| Compound | Method | Remark | Valence offset (film less substrate) [eV] | Conduction offset (film less substrate) [eV] |
|---|---|---|---|---|
| Cmcm CaSO4(100) on I-42d CuBSe2(101) | r2SCAN+rVV10 with HSE06 band edges | - | -4.10 | 1.77 |
| Pnma CaZrO3(001)/Fd-3m ZnGa2O4(110) | r2SCAN+rVV10 with HSE06 band edges | - | 0.09 | 1.31 |
| Pmn2_1 Cu2HgSiSe4(010)/I-42d CuGaSe2(101) | r2SCAN+rVV10 with HSE06 band edges | - | -0.40 | -0.72 |
| P-3m1 SrMg2N2(0001)/P6_3/mmc Sc2O2S(0001) | r2SCAN+rVV10 with HSE06 band edges | - | 1.29 | 0.99 |
| Fd-3m Ge(100)/Fm-3m CsH(100) | r2SCAN+rVV10 with HSE06 band edges | - | 1.95 | -0.60 |
| F-43m GaP(110)/P-4m2 AlInP2(112) [zincblende (110)], fit 2 | r2SCAN+rVV10 | not checked against measurements | 0.11 | 0.09 |
| P6_3/mmc SrCuAs(0001)/Pmn2_1 Ag3PS4(010) | r2SCAN+rVV10 with HSE06 band edges | - | 2.18 | 0.41 |
| F-43m CdSe(110) on Cmc21 K2S3(110) | r2SCAN+rVV10 with HSE06 band edges | - | -0.29 | -1.27 |
| I-42d CuAlS2(110)/F-43m GaP(110) | r2SCAN+rVV10 | not checked against measurements | -0.08 | 0.39 |
| P-3m1 La2O3(01-11)/P2_1/m ZrSe3(001) | r2SCAN+rVV10 with HSE06 band edges | - | -0.40 | 3.92 |
| P-3m1 Ge2Sb2Te5(0001)/I-42m Ag2ZnSnS4(110) | r2SCAN+rVV10 with HSE06 band edges | - | 0.79 | -0.20 |
| P3_121 GaPO4(0001)/P6_3/mmc BaAgSb(0001) | r2SCAN+rVV10 with HSE06 band edges | - | -5.04 | 1.32 |